Calculated properties

CsAuZnTe₂ (space group Cmme); rev-vdW-DF2; formation energy: -0.5 eV per atom